An O atom (neighbours Ga at 1.87 Å (which has 4 O), Ga at 1.87 Å (5 O), Ga at 1.99 Å (4 O); 2.54 Å from the defect) at interstitial H (charge -1; as H on metal; nearest metals Ga at 1.6 Å, In at 2.5 Å, Ga at 3.0 Å, Ga at 3.2 Å and Ga at 3.5 Å) in In-Ga-O in the amorphous phase (In:Ga at. ratio 1:5) was studied in LAK on r2SCAN geometries (remark: such values missed their lab check; a learned potential made the glass; usually not the lowest form at this charge), where its quadrupole coupling C_Q of ¹⁷O equals 5.31 MHz and its field-gradient asymmetry η equals 0.17.
An O atom (bonded to 1 In and 3 Ga; 2.63 Å from the defect) at an O vacancy holding two H (charge +2; as one H on metal and a hydroxyl; the missing O was bonded to 2 In, 1 Ga and 1 Zn; nearest metals In at 2.0 Å, Zn at 2.1 Å, Ga at 2.3 Å, In at 2.8 Å and Zn at 3.2 Å) in InGaZnO4 in the amorphous phase was studied in r²SCAN (remark: such values missed their lab check; a learned potential made the glass), where its quadrupole coupling C_Q of ¹⁷O equals -2.86 MHz and its field-gradient asymmetry η equals 0.82.